{"compound": "a-SiO₂ (4.1 OH/nm²)", "system": "reaction CF3C2H4SH → C3H4F3S* + H* (by S-H scission, opening one of the surface's Si-O bonds), slab cell with a surface area of 1.45 nm²", "method": "rev-vdW-DF2//r2SCAN+rVV10", "remark": "not checked against measurements; one patch of a glass that a learned potential made; the slab has a lower form", "ΔE, separated reactants → adsorbed products [eV]": -0.26}
{"compound": "clean ruthenium (0001) surface", "system": "reaction HfCl4 → HfCl3* + Cl* at a full inhibitor layer of butanal (bound by butanal → C4H7O* + ½ H2; 3.8 per nm²), less one molecule per cell,, slab cell with a surface area of 1.57 nm²", "method": "rev-vdW-DF2//r2SCAN+rVV10", "remark": "not checked against measurements; the inhibitors move aside, over an unknown barrier", "ΔE, separated reactants → adsorbed products [eV]": -2.36}